DFT results

DFT-r2SCAN gives monoclinic Ag2CdSiSe2S2 (space group C2) a lattice thermal conductivity along a at 300 K by the Boltzmann equation in r2SCAN of 0.41 W/(m K), a lattice thermal conductivity along b at 300 K by the Boltzmann equation in r2SCAN of 0.44 W/(m K), a lattice thermal conductivity along c at 300 K by the Boltzmann equation in r2SCAN of 0.51 W/(m K), a free path beyond which half of the heat is carried at 300 K by the Boltzmann equation in r2SCAN of 8.1 nm, a mean lattice thermal conductivity with one isotope of each element at 300 K by the Boltzmann equation in r2SCAN of 0.45 W/(m K) and a share of the heat-carrying phonons' scattering that is by four-phonon collisions at 300 K by the Boltzmann equation in r2SCAN of 30.8 %. Boltzmann equation in r2SCAN predicts that Mg2InAsN4 (space group Pmn21) has a share of the lattice thermal conductivity that is tunnelling between modes at 300 K by the Boltzmann equation in r2SCAN of 0.42 %, a ratio of the best direction's lattice thermal conductivity to the worst's at 300 K by the Boltzmann equation in r2SCAN of 1.32, a lattice thermal conductivity in its worst direction at 300 K by the Boltzmann equation in r2SCAN of 30.67 W/(m K), a mean width of the phonons, as a share of their frequency, at 300 K by the Boltzmann equation in r2SCAN of 0.55 % and a mean lattice thermal conductivity in r2SCAN at 300 K of 37.0 W/(m K).